First-principles data

Task: estimate the r²SCAN with half a core hole result for an O atom (neighbours Zn at 1.93 Å (which has 5 O), Zn at 1.99 Å (4 O), In at 2.09 Å (6 O), Zn at 2.33 Å (5 O)) in amorphous-phase InGaZnO4 (undefected host, quenched structure no. 5, broadening width 1 eV, energies corrected to reproduce the experimental peak in ZnO) (remark: such values missed their lab check; a learned potential made the glass).
Answer: O K-edge XANES onset energy at σ = 0.25 Mb 531.66 eV, O K-edge absorption centroid position in the 528–548 eV window 538.66 eV, 1st peak energy in O K-XANES (of 3 peaks) 534.7 eV, O K-edge XAS peak position (peak 2 of 3) 536.3 eV and position of the 3rd of 3 oxygen K-edge X-ray absorption peaks 541.0 eV

Q: What does r²SCAN with a full core hole give for an O atom (neighbours Zn at 2.01 Å (which has 4 O), In at 2.10 Å (5 O), Zn at 2.10 Å (5 O), In at 2.17 Å (5 O)) in amorphous InGaZnO_x (In/Ga/Zn molar ratio 1/1/4) (undefected host, quenched structure no. 3, broadening width 1 eV, energies corrected to reproduce the experimental peak in ZnO) (remark: such values missed their lab check; a learned potential made the glass)?
A: The O K-edge XANES onset energy at σ = 0.25 Mb is 531.36 eV, the O K-edge absorption centroid position in the 528–548 eV window is 538.60 eV, the 1st peak energy in O K-XANES (of 5 peaks) is 532.9 eV, the O K-edge XAS peak position (peak 2 of 5) is 535.8 eV, the position of the 3rd of 5 oxygen K-edge X-ray absorption peaks is 538.6 eV and the X-ray absorption peak energy E_p (O K edge, 4th of 5 peaks) is 540.3 eV.

Q: What does r²SCAN with a full core hole give for an O atom (neighbours In at 2.05 Å (which has 4 O), Zn at 2.12 Å (4 O), Zn at 2.14 Å (5 O), Zn at 2.19 Å (5 O); 2.74 Å from the defect) at an O vacancy (charge 0; the missing O was bonded to 1 In and 3 Zn; nearest metals In at 1.7 Å, Zn at 1.8 Å, Zn at 1.9 Å, Zn at 2.3 Å and Zn at 3.4 Å) in amorphous indium zinc oxide with an atomic In:Zn ratio of 1:3 (broadening = 1 eV, energy calibrated to expt. ZnO peak) (remark: such values missed their lab check; a learned potential made the glass)?
A: The O K-edge XANES onset energy at σ = 0.25 Mb is 530.65 eV, the O K-edge absorption centroid position in the 528–548 eV window is 537.89 eV, the 1st peak energy in O K-XANES (of 4 peaks) is 533.9 eV, the O K-edge XAS peak position (peak 2 of 4) is 535.2 eV, the position of the 3rd of 4 oxygen K-edge X-ray absorption peaks is 536.6 eV and the X-ray absorption peak energy E_p (O K edge, 4th of 4 peaks) is 543.7 eV.

Task: estimate the r²SCAN with a full core hole result for an O atom (neighbours In at 2.06 Å (which has 6 O), In at 2.07 Å (5 O), In at 2.08 Å (5 O)) in amorphous InGaZnO_x (In/Ga/Zn molar ratio 5/1/3) (undefected host, quenched structure no. 3, broadening width 1 eV, energies corrected to reproduce the experimental peak in ZnO) (remark: such values missed their lab check; a learned potential made the glass).
Answer: O K-edge XANES onset energy at σ = 0.25 Mb 531.59 eV, O K-edge absorption centroid position in the 528–548 eV window 538.14 eV, 1st peak energy in O K-XANES (of 3 peaks) 533.2 eV, O K-edge XAS peak position (peak 2 of 3) 535.4 eV and position of the 3rd of 3 oxygen K-edge X-ray absorption peaks 539.7 eV

Q: What does r²SCAN with half a core hole give for an O atom (of a hydroxyl; neighbours Zn at 2.03 Å (which has 4 O), Zn at 2.05 Å (5 O), In at 2.26 Å (5 O); H at 0.979 Å; 0.98 Å from the defect) at interstitial H (charge +1; as a hydroxyl; nearest metals Zn at 2.3 Å, Zn at 2.4 Å, Zn at 2.4 Å, In at 2.5 Å and Ga at 3.0 Å) in amorphous InGaZnO_x (In/Ga/Zn molar ratio 4/2/3) (broadening = 1 eV, energy calibrated to expt. ZnO peak) (remark: such values missed their lab check; a learned potential made the glass)?
A: The O K-edge XANES onset energy at σ = 0.25 Mb is 533.77 eV, the O K-edge absorption centroid position in the 528–548 eV window is 539.87 eV and the photon energy at the only peak of the oxygen K-edge X-ray absorption spectrum is 538.2 eV.

Task: estimate the r²SCAN with a full core hole result for a hydroxyl's O at interstitial H (charge +1) in amorphous InGaZnO_x (In/Ga/Zn molar ratio 3/1/2) (remark: such values missed their lab check; a learned potential made the glass; some sites include a lasting rearrangement of the glass).
Answer: 16-site average of the O K-shell photoabsorption threshold E_th (0.25 Mb crossing, 1 eV smearing, calibrated to the experimental ZnO peak position) 533.44 eV, lower end of the range of oxygen K-edge onsets across 16 sites (defined at 0.25 Mb, 1 eV spectral broadening, energy axis calibrated with the measured ZnO peak) 532.97 eV, highest O K-edge XAS onset energy among 16 sites (at a cross section of 0.25 Mb, broadened by 1 eV, aligned to the experimental ZnO peak) 534.11 eV, standard deviation (1σ) of the O K-edge absorption onset over 16 sites 0.34 eV, O K-edge absorption onset averaged over the 6 sites bonded to 2 In and 1 Zn (0.25 Mb threshold, 1 eV broadening, calibrated to the measured ZnO peak) 533.35 eV and onset energy E_onset of the O K absorption edge at 0.25 Mb (average of the 3 sites with a first coordination shell of 3 In, 1 eV broadening, calibrated against the measured ZnO peak) 533.23 eV